A two-dimensional (2D) nanosheet of S$_4$SnZr was studied in PBEsol, where its electron affinity (EA) equals 6.29 eV.
A neutral gallium vacancy in Al$_3$GaO$_6$ (space group R3, rhombohedral) (40-atom supercell) was studied in PBEsol, where its mean outward relaxation of the nearest neighbours around the defect equals 0.128 angstrom and its largest host-atom relaxation distance equals 0.219 angstrom.